DFT results

Within PBE, an In substitutional on Pd (In_{Pd}) in ordered PtPdGe₀.₅Sn₀.₅ (Pmmm, No. 47) (dopant: In, 25%) is found to have an electronic density of states near the Fermi level (within about 0.4 eV) of 0.398 states/eV per atom. rhombohedral BiFeO₃ (R3c, No. 161) was studied in PBE (remark: not the ground state), where its E_form equals -1.17 eV atom⁻¹.